Calculated properties

According to PBEsol on r²SCAN+rVV10 geometries, Sr_Hf–V_O pair at the 180° (010) DW in polar o-phase Hf₀.₅Zr₀.₅O₂ (Pca2_1) (with the tetragonal pattern kept and the polar layers in register, cations ordered in planes that alternate along c, charge 0, defect at (0, 0, 0) and (0.25, -0.25, 0.25) of the non-polar parent's cell, 3-fold O site, one defect per 53 Å² of wall, wall moving with oxygen staying in its cation tetrahedron) (remark: not checked against measurements) has a total barrier to moving the same area of domain wall with no defect present of 0.127 eV.
At the PBEsol on rescaled r²SCAN geometries level, a free-standing 0.84 nm thick (001) film of NiSi (space group Pnma) (12 atomic layers, both faces Si-terminated and cut 0.59 Å above the next Ni layer, with 5.9 Cl atoms/nm² adsorbed in an ordered layer on the top face) (remark: this method missed its lab check on elements' work functions) shows a (Φ_top + Φ_bottom)/2 of 4.82 eV.
According to LDA, Sc-doped zinc-blende GaN (25% of cations replaced) (stress-free, one quasi-random Ga36Sc12N48 cell) (remark: not checked against measurements) has a ΔE vs. wurtzite (B4) of 47.1 meV per formula unit.
According to transition-state theory on RPBE//r²SCAN+rVV10, the etch step (*N)Si(OH)3 + H2O(g) → *NH + Si(OH)4(g) (H2O breaking the last Si-N back bond; once the site has reacted with 2 H2O) on β-phase Si₃N₄(0001) with mixed surface termination, 6.0 NH₂ plus 6.0 NH per nm² (1.50 nm² cell) (remark: r2SCAN+rVV10 missed its lab check on barriers) has a log10 of the reaction rate per free site (s⁻¹) from the gas at 1 Torr and 25 °C of -26.2, a log10 of the reaction rate per free site (s⁻¹) from the gas at 1 Torr and 250 °C of -14.2 and a log10 of the reaction rate per free site (s⁻¹) from the gas at 1 Torr and 600 °C of -7.6.
At the r²SCAN ΔSCF level, a Ga atom (with a share of the trapped electrons; neighbours O at 1.82, 1.85 and 1.88 Å; nearest metal In at 2.65 Å; 1.9 Å from the defect) at an O vacancy holding one H (charge -1; as H on metal; the missing O was bonded to 2 In and 1 Ga; nearest metals Ga at 1.9 Å, In at 2.0 Å, In at 2.2 Å, Zn at 3.3 Å and Zn at 3.4 Å) in low-density amorphous InGaZnO₄ (4.75 g/cm³) (remark: not checked against measurements; a learned potential made the glass; the structure isn't a minimum in HSE06; metals trap two of the electrons, and in HSE06 such forms are almost never as stable as charge +1; without the cell's charged background, about 0.2 eV higher per unit of positive charge) shows a Ga 2p core-level shift (CLS) from the mean Ga binding energy in the pristine film of -0.70 eV.
According to HSE06, Hᵢ in monoclinic ZrO₂ (with the pure elements as reservoirs) (remark: a lower state may be missing; not checked against measurements) has a formation energy ΔE_f with the Fermi level at the center of the bandgap of -0.16 eV, a q minimizing the formation energy E_f(q) at E_F = E_g/2 above the VBM of 1 e, a formation energy at the VBM for charge state +1 of -2.79 eV and a formation energy at the VBM for charge state -1 of 5.30 eV.
At the BEEF-vdW on rescaled rev-vdW-DF2 geometries level, N penetration into Ir(111) (the most weakly bound atom of an adsorbed layer of 10.3 N atoms/nm² (6 per cell), with the others left on the surface, from its most stable site up to 2.15 Å deep to that 2.15 to 4.3 Å deep) (remark: not checked against measurements) shows a zero-point-exclusive overall barrier height of 2.00 eV.
At the ωB97M-V/C-PCM//B3LYP-D4 level, the aqueous cleavage of the Si-O bond of SiF2-O in the ring SiF2O(SiH2O)4 (a cluster model of SiO2) by water (helped by H3PO4) (3 further explicit waters, etchant at 1 mol/L, associative path) (remark: this method missed its lab check) shows a complexation free energy at 25 °C (reactant complex minus separated reactants) of 33.3 kJ/mol, a first transition-state free energy with respect to infinitely separated reactants (silicon–oxygen bond formation and hydrogen transfer, 25 °C) of 68.3 kJ/mol, a ΔG of the first intermediate (adduct) vs. separated reactants at 25 °C of 60.7 kJ/mol, a Gibbs free energy of the second intermediate (adduct) relative to the separated reactants at 25 °C of 48.1 kJ/mol, a free energy at 25 °C of the third activated complex (cleavage of the Si-O bond) with the separated reactants taken as zero of 70.3 kJ/mol and a G_rel of the product complex (25 °C, reference: infinitely separated reactants) of 28.2 kJ/mol.
At the harmonic transition-state theory on rev-vdW-DF2 level, the reaction Ta(CH3O)(NH3)* → Ta(CH3O)* + NH3* on N-terminated ε-TaN(10-11) (remark: this method missed its lab check on barriers) shows a log10 of the forward rate constant in s⁻¹ at 200 °C of 6.4, a log10 of the forward rate constant in s⁻¹ at 300 °C of 7.6, a log10 of the forward rate constant in s⁻¹ at 400 °C of 8.4 and a log10 of the backward rate constant in site⁻¹ s⁻¹ at 300 °C and unit coverages of 3.2.
At the r²SCAN+rVV10 level, one Xe atom in H-containing amorphous SiOCN (11 at.% H, simulated as Si₄₀O₄₀N₁₈C₁₀H₁₄) (at one cell's bottleneck, in a ring of 9 Si, 6 N and 3 O atoms, centred 1.75 Å from the nearest atom of the undisturbed glass, closest contact Xe to H 2.48 Å) (remark: not checked against measurements; the glass is a bond-switching model) shows a permeation activation energy E_P (maximum along the most favorable pathway through the glass, measured from the free gas) of 2.40 eV, a diffusion barrier (highest point on the lowest-barrier path through the glass, relative to the lowest-energy site) of 2.76 eV and a ΔZPE (permeation barrier) of 0.02 eV.
At the harmonic transition-state theory on RPBE//rev-vdW-DF2 level, Co(C₂H₄)Cl* → CoCl* + C₂H₄* on Al/Co-terminated CoAl(110) shows a log10 of the forward rate constant in s⁻¹ at 200 °C of 13.0, a log10 of the forward rate constant in s⁻¹ at 300 °C of 13.1 and a log10 of the forward rate constant in s⁻¹ at 400 °C of 13.1.
At the ωB97M-V//r²SCAN+rVV10 level, tricarbonyl(2,3-dimethylbutadiene)ruthenium adsorbed on hydroxylated α-Al2O3(0001), with 15.3 bridging OH per nm² (coverage 0.73 per nm², intact) (remark: not checked against measurements) shows an energy of adsorption, negative when adsorption is favorable of -0.81 eV.
According to rev-vdW-DF2, SiI2 adsorbed on Si-terminated MnP-type RhSi(011) (axes b < a < c) (remark: this method missed its lab check on binding energies; some starts fell apart, so it may be short-lived) has an adsorption Gibbs free energy ΔG_ads(T, p) at T = 200 °C and p = 10 Pa, harmonic approximation of -1.69 eV, an adsorption Gibbs free energy ΔG_ads(T, p) at T = 300 °C and p = 10 Pa, harmonic approximation of -1.42 eV and an adsorption Gibbs free energy ΔG_ads(T, p) at T = 400 °C and p = 10 Pa, harmonic approximation of -1.15 eV.
According to scalar-relativistic r²SCAN, a free pair of neutral chromium and iridium atoms (lowest electronic state found) has an E_HOMO at R = 0.7 Å of -4.43 eV, an E_HOMO at R = 0.8 Å of -4.22 eV, an E_HOMO at R = 0.9 Å of -4.23 eV, an E_HOMO at R = 1 Å of -4.22 eV, an E_HOMO at R = 1.1 Å of -3.38 eV and an E_HOMO at R = 1.2 Å of -3.49 eV.
According to rev-vdW-DF2, MoCp adsorbed on Si-terminated Mo5Si3(110) has a net QTAIM charge on the adsorbate of 0.24 e, a ΔWF on adsorption, 1.01 nm² per adsorbate of -0.55 eV and a highest harmonic vibrational frequency of the adsorbate of 3160 cm⁻¹.
At the PBE0-D3(BJ)//ωB97X-D3(BJ) level, the gas-phase dissociative ionization e⁻ + AlCl2(Me-amd) → AlCl(Me-amd) + Cl⁺ + 2 e⁻ (Me-amd: N,N'-dimethylacetamidinato) (remark: not checked against measurements) shows a thermodynamic threshold energy at 0 K of 18.19 eV.